crystal & symmetry & case & theory & remark & ⁶⁹Ga principal hyperfine coupling constant (smallest in magnitude) [MHz] & gallium-69 hyperfine parameter along the principal axis of second-strongest coupling [MHz] & largest-magnitude principal value of the ⁶⁹Ga hyperfine tensor [MHz] \\
\hline
wurtzite GaN & P63mc & Fe on Ga's site next to Ge on Ga's site, charge +1, spin 5/2, about Cs symmetry, nucleus: Ga with 4 N at 1.95 Å, 3.19 Å from the atom with the most spin & DFT-HSE06 & the isotropic part lacks core polarization & 3.77 & 4.49 & 7.55 \\